Computed values

the gas-phase dissociative electron attachment e⁻ + CF2CFCF2 → CF2CFCF + F⁻, parent molecule: pentafluoroallyl radical by ωB97M-V//ωB97X-D3(BJ) (remark: not checked against measurements) -> 0 K thermochemical threshold energy 0.99 eV
cubic AlAs in F-43m by DFT-r2SCAN -> Bader charge of Al (on the site beside 4 As) 2.02 e, Bader charge of As (on the site beside 4 Al) -2.02 e
monoclinic Ga2O3, oxygen-site vacancy, charge +1, spin 1/2, on the O site with 3 Ga at a mean 1.91 Å, about Cs symmetry, nucleus: O with 4 Ga at 1.92 to 2.09 Å, 4.23 Å from the atom with the most spin by r2SCAN on HSE06 geometries (remark: this charge is never the stable one) -> ¹⁷O quadrupole coupling constant -2.59 MHz, ∫(ρ↑ − ρ↓) dV over the atom's Voronoi cell 0.019 electrons
polar orthorhombic (Pca21) HfO2 with Sn on 6.25% of the cation sites and uncompensated vacancies on 3.12% of the O sites, stress-free, one quasi-random Hf30Sn2O62 cell by DFT-r2SCAN (remark: not checked against measurements) -> bulk modulus (Voigt–Reuss–Hill average) 192 GPa, Hill average of the shear modulus, μH 104 GPa
gaseous InMe3(NHMe2), name: (dimethylamine)trimethylindium by PBE0-D3(BJ)//ωB97X-D3(BJ) (remark: not checked against measurements; the ion is at best metastable) -> E(neutral) − E(anion) at the optimised anion geometry (weakly bound fragments) 1.11 eV
amorphous SiO2 surface with an OH density of 4.1 nm⁻², reaction O-H* + RuCpEt(CO)2 → O-RuEt(CO)2* + CpH (RuCpEt(CO)2 = dicarbonyl(cyclopentadienyl)(ethyl)ruthenium), 1.45 nm² cell, gas at 10 Pa by transition-state theory on rev-vdW-DF2//r2SCAN+rVV10 (remark: this method missed its lab check on sticking probabilities; one patch of a glass that a learned potential made; the adsorbed and transition states count from slightly different forms of the surface; the reference surface relaxed to a lower form; the slab has a lower form; with estimated vibrations) -> log10 of the rate constant from the adsorbed state in s⁻¹ at 250 °C 1.4
free-standing monolayer 1H-MoS2 with a 21.8°, Mo-Mo-bonded 5-7 tilt boundary and one adsorbed Bi atom by HSE06+rVV10 on r2SCAN+rVV10 geometries (remark: the same calculation in r2SCAN+rVV10 missed its lab check) -> E_bind at the most favourable binding site, free-atom reference, positive when bound 2.51 eV, transition-state energy for penetration relative to the free atom 0.99 eV, energy at the most stable site relative to an adatom on the pristine sheet -2.14 eV, energy at the through-sheet saddle point with respect to an adatom on the defect-free sheet 1.35 eV
gaseous AsOI, name: iodooxoarsenic by ωB97M-V//ωB97X-D3(BJ) -> spin multiplicity of the ground state 1
OH-terminated amorphous InGaZnO4 (6.9 OH nm⁻²), Hf atom (in Cl3Hf; bonded to 3 Cl, and to 2 O of the surface) of the adsorbed product of the step O-H* + HfCl4 → O-HfCl3* + HCl, coverage 0.86 per nm² by HSE06 ΔSCF on r2SCAN+rVV10 geometries (remark: its lab check passed, but had no case like this; one small patch, and a learned potential made the glass; the surface is metastable, as it has a lower form; its calibration, in a metal, may not carry over; the product may have lower forms; less sure for a transition metal in a compound) -> Hf 4f7/2 core-electron binding energy (CEBE) from the adsorbate-free substrate's vacuum level on a scale anchored to one measured line 22.07 eV
gas-phase reaction Si(OCH3)3(CH2CH2CH3) + Si(OH)2(OSiH3)2 → Si(OCH3)2(CH2CH2CH3)(OSi(OH)(OSiH3)2) + CH3OH, second reactant: a molecular model of a geminal silanol; surface modeled: silica by transition-state theory with Eckart tunneling on r2SCAN-D4//ωB97X-D3(BJ) (remark: not checked against measurements) -> log10 of the high-pressure-limit rate constant (cm³ molecule⁻¹ s⁻¹) at 100 °C -26.3, log10 of the high-pressure-limit rate constant (cm³ molecule⁻¹ s⁻¹) at 200 °C -24.7, log10 of the high-pressure-limit rate constant (cm³ molecule⁻¹ s⁻¹) at 300 °C -23.5, log10 of the high-pressure-limit rate constant (cm³ molecule⁻¹ s⁻¹) at 400 °C -22.7
CsCl-type TiOs, r2SCAN structure by PBEsol + Boltzmann transport with a constant mean free path (remark: the same calculation in r2SCAN missed its lab check) -> normal Hall coefficient at 295 K (low field, negative for n-type conduction) 2.87 ×10⁻¹⁰ m³/C
the aqueous cleavage of the Si-N bond of Si(NH2)2(OH)-N(SiH3)2 (a cluster model of silicon nitride) by water, 3 further explicit waters, in pure water, associative path by r2SCAN-D4/SMD//B3LYP-D4 (remark: this method missed its lab check) -> Gibbs free energy of the reactant complex relative to the separated reactants at 25 °C 3.8 kJ/mol, first transition-state Gibbs energy referenced to infinitely separated reactants (silicon–oxygen bond formation and 2 hydrogen transfers, 25 °C) 44.7 kJ/mol, ΔG(separated reactants → intermediate adduct) at 25 °C -1.8 kJ/mol, free energy at 25 °C of the transition state TS2 for Si–N cleavage with 2-fold H transfer relative to the reactants at infinite separation 41.8 kJ/mol, product-complex free energy at 25 °C, referenced to the free reactants -52.9 kJ/mol
W–O bond cleavage in adsorbed WO, leaving W* and O*, on tetragonal WSi2(112) with Si termination by harmonic transition-state theory on optB88-vdW//rev-vdW-DF2 (remark: the same calculation in rev-vdW-DF2 missed its lab check on barriers; the saddle has no imaginary mode on a rigid slab; a much lower path may exist) -> log10 kf(200 °C) in s⁻¹ -4.5, log10 kf(300 °C) in s⁻¹ -1.6, log10 kf(400 °C) in s⁻¹ 0.5
[Ru(H2O)6]²⁺ + C3H3N2⁻ = [Ru(C3H4N2)(OH)(H2O)4]⁺ + H2O (aqueous), ligand, in any protonation state: imidazole by PBE0-D3(BJ)/SMD//B3LYP-D4 with no outer waters (remark: the same calculation in ωB97M-V/SMD missed its lab check; the method's mean absolute error on like measurements is 8.8 log units) -> log10 K_assoc at T = 25 °C 19.7
an As dangling bond (backed by one Al, one Ga and one In) with added Cl near the interface of Al2O3 on As-terminated In0.5Ga0.5As(001), 0.8 Å into the In0.5Ga0.5As from interface 2, the lower As-terminated (001) face of In0.5Ga0.5As against Al2O3 by DFT-HSE06 (remark: one site in one model; one charge is only metastable; a lower structure may be missing; the passivant doesn't stay bonded at the defect; the defect moves or rebonds away from this site; a nearby site is lower; a lower state of another sort isn't counted; this method missed its lab check) -> 0/-1 trap level above the In0.5Ga0.5As valence band edge -0.13 eV
a-Ga-Zn-O (cation ratio Ga:Zn = 2:1), Ga atom (bonded to 4 O; 3.29 Å from the defect) at an O vacancy holding one H (charge -1; as H on metal; the missing O was bonded to 3 Ga; nearest metals Ga at 1.4 Å, Ga at 1.6 Å, Ga at 2.2 Å, Ga at 3.4 Å and Zn at 3.4 Å) by DFT-r2SCAN (remark: such values missed their lab check; a learned potential made the glass; metals trap two of the electrons, and in HSE06 such forms are almost never as stable as charge +1) -> ⁷¹Ga quadrupolar coupling constant C_Q -12.4 MHz, ηQ 0.80
NH2- and H-covered AlN(10-10), each outermost Al bearing one NH2 and each outermost N one H, reaction N-H* + AlEt3 → N-AlEt2* + C2H6 (first ligand exchange), 0.93 nm² cell by HSE06-D3(BJ)//r2SCAN+rVV10 (remark: r2SCAN+rVV10 missed its lab check on barriers) -> barrier height referenced to the adsorbed state 1.11 eV, apparent activation energy (TS relative to the separated reactants) -0.61 eV, energy barrier of the reverse surface reaction, from adsorbed products 2.10 eV
unsupported (100) nanosheet comprising 6 cationic layers of m-ZrO2 (P21/c), at +3% biaxial strain, bare by r2SCAN+rVV10 (remark: not checked against measurements) -> specific surface energy (mean of both faces, relative to the equally strained crystal) 1.83 J m-2, formation energy from unstrained monoclinic (P21/c) bulk 629.6 meV per cation, ΔE_bulk of the parent crystal at the same strain vs. the strain-free m-phase (P21/c) 71.0 meV per cation, abs(E_vac(top face) − E_vac(bottom face)) 0.00 eV
antipolar orthorhombic Pbca Hf0.5Zr0.5O2, clamped to the polar phase's (001) plane at +3% biaxial strain, in its own lowest orientation, one quasi-random Hf16Zr16O64 cell by HSE06 on r2SCAN+rVV10 geometries (remark: not checked against measurements) -> calculated energy gap 5.46 eV
bare Mo(110) versus amorphous Si3N4 with 4.3 NH2 and 4.3 NH per nm², initial uptake of bis(tert-butylimido)bis(dimethylamido)molybdenum after the inhibitor 3-hexyne (100 Pa; a full layer wherever it stays), precursor at 10 Pa by transition-state theory on r2SCAN+rVV10 (no better than guessing on published processes) (remark: this method missed its lab check on sticking probabilities; first steps on ideal surfaces, not a film's selectivity; one patch of a glass that a learned potential made; the slab has a lower form; this approach missed its lab check on selectivity; uptake on Mo(110) is rough) -> decadic logarithm of the uptake rate ratio r(Mo(110))/r(Si3N4) at 150 °C -43.5, decadic logarithm of the uptake rate ratio r(Mo(110))/r(Si3N4) at 250 °C -35.6, decadic logarithm of the uptake rate ratio r(Mo(110))/r(Si3N4) at 350 °C -30.2
a-Si3N4 with an areal density of 4.3 per nm² for NH2 and 4.3 per nm² for NH, reaction N-H* + Ru(EtCp)2 → N-Ru(EtCp)* + EtCpH (Ru(EtCp)2 = bis(ethylcyclopentadienyl)ruthenium) at a full inhibitor layer of acetylacetone (enol) (bound by Hacac + NH2* → C5H7O2* + NH3; 3.4 per nm²), 1.16 nm² cell, gas at 10 Pa by transition-state theory on rev-vdW-DF2//r2SCAN+rVV10 (remark: not checked against measurements; from a constrained structure, not a true saddle; its edge-sharing tetrahedra may be unusually reactive; one patch of a glass that a learned potential made; the slab has a lower form; with estimated vibrations) -> Arrhenius Ea of the reaction from the adsorbed state at 250 °C 6.31 eV, log10 of the rate constant from the adsorbed state in s⁻¹ at 250 °C -47.8, log10 of the fraction of impinging molecules that react at 250 °C -60.7
(212) twin boundary in β-tin by DFT-r2SCAN (remark: r2SCAN puts another bulk phase lower; may depend on the cell's size; the boundary is a wide layer) -> site-to-nucleus distance of the largest interstitial site 2.58 Å
Al-doped ferroelectric orthorhombic ZrO2 (Pca2_1, 12.5% of cation sites) with charge-compensating vacancies on 3.12% of the O sites and the dopants successively filling adjacent cation planes perpendicular to the a axis, stress-free, Zr28Al4O62 cell, single domain, axis 1 the long one and 3 along the polarization as counted from fluorite by DFT-PBEsol (remark: not checked against measurements; the polar phase is strongly distorted) -> elastic modulus C44 62 GPa, elastic modulus C55 42 GPa, elastic modulus C66 78 GPa
cleavage of H from the cyclic adsorbate cyclo[C(C(CH2)2)CH(O)CHC(CH2)CHCH]*, leaving cyclo[C(C(CH2)2)CH(O)CHC(CH)CHCH]* and H*, on Ru(0001) by rev-vdW-DF2 (remark: not checked against measurements) -> reaction energy with each species adsorbed separately 0.42 eV
half-Heusler MgPdSb, r2SCAN structure by LAK + Boltzmann transport with a constant mean free path (remark: not checked against measurements) -> orbital magnetoresistance with the field perpendicular to the current (three-axis average, field × mean free path = 100 T nm) 0.68 %, orbital magnetoresistance with the field perpendicular to the current (three-axis average, field × mean free path = 1000 T nm) 20 %, relative resistivity change from orbital motion in a longitudinal magnetic field, averaged over three axes at Bℓ = 100 T nm 0.77 %, relative resistivity change from orbital motion in a longitudinal magnetic field, averaged over three axes at Bℓ = 1000 T nm 18 %
intermediate in the aqueous oxidation of the Si-Si bond of SiHF2-SiH3 (a cluster model of silicon) by peracetic acid, 3 further explicit waters, etchant at 1 mol/L, multistep oxidation; at this point: adduct by B3LYP-D4/C-PCM -> Si–Si_LG distance (LG: leaving group) 2.356 Å, length of the new Si-O bond 1.883 Å, angle between the newly formed bond and the leaving-group bond 93 degrees
cyclo[C(CC)CHCH(O)CHCHCH]* → cyclo[C(CC)CCH(O)CHCHCH]* + H* on Mo(111) by harmonic transition-state theory on RPBE//rev-vdW-DF2 -> log10 kf(200 °C) in s⁻¹ 6.7, log10 kf(300 °C) in s⁻¹ 7.8, log10 kf(400 °C) in s⁻¹ 8.6, 300 °C reverse rate constant per site at unit coverages, log10(k/s⁻¹) 3.8
H in-diffusion saddle point for the mixed Al–Rh termination of RhAl(110), 1.3 H atoms/nm², between its most stable site up to 2.15 Å deep and that 2.15 to 4.3 Å deep by rev-vdW-DF2 -> lower of the two H vibrational frequencies perpendicular to the path (host atoms fixed) 1445 cm⁻¹, ν⊥(H) (higher of two modes perpendicular to the path, fixed host) 1488 cm⁻¹
gaseous AlH(OH)2, name: hydridodihydroxoaluminium by ωB97M-V without VV10//ωB97X-D3(BJ) -> molecular dipole moment 1.30 D
clean α-Al2O3(0001) slab, intact adsorbed SiCl4, coverage 0.73 per nm² by r2SCAN on r2SCAN+rVV10 geometries (remark: at best metastable, as a reacted form is lower) -> vacuum-level shift upon adsorption (vs. the adsorbate-free surface) -0.37 eV
single Co adatom on 2 ML pseudomorphic Cu/Co(0001) by RPBE (remark: the same calculation in r2SCAN+rVV10 missed its lab check on metal adatoms; the added element's arrangement is assumed) -> adsorption energy relative to the free atom (negative = bound) -2.356 eV
amorphous indium gallium zinc oxide with an atomic ratio of In:Ga:Zn = 4:2:3, O atom (bonded to 1 In and 2 Ga; 3.19 Å from the defect) at an O vacancy holding one H (charge -1; as H on metal; the missing O was bonded to 2 In and 1 Zn; nearest metals In at 1.7 Å, In at 2.1 Å, Zn at 2.1 Å, In at 3.4 Å and In at 3.5 Å) by HSE06 on r2SCAN geometries (remark: such values missed their lab check; a learned potential made the glass; metals trap two of the electrons, and in HSE06 such forms are almost never as stable as charge +1) -> electric quadrupole coupling constant C_Q of the O-17 nucleus 5.81 MHz